Calculated properties

Formula & Functional & Remark & ΔrH(298 K) [eV] \\
\hline
overall ALD reaction MoO₂I₂(g) + 3 CH₃OH(g) → Mo(s) + 3 HCHO(g) + 2 H₂O(g) + 2 HI(g) & ωB97M(2) with measured sublimation enthalpies & the same calculation in ωB97M-V missed its lab check & 2.94 \\